Simulation summary

Formula & Case & Functional & Remark & ¹⁷⁷Hf isotropic hyperfine parameter a$_{iso}$ [MHz] & ¹⁷⁷Hf anisotropic hyperfine parameter b (A∥ = a + 2b) [MHz] \\
\hline
monoclinic hafnium(IV) oxide & Mg$_\text{Hf}$–Sc$_\text{Hf}$ center, charge 0, spin 1/2, about C1 symmetry, nucleus: Hf with 7 O at 2.05 to 2.31 Å, 3.12 Å from the atom with the most spin & r2SCAN on HSE06 geometries & the isotropic part lacks core polarization & -8.56 & 0.21 \\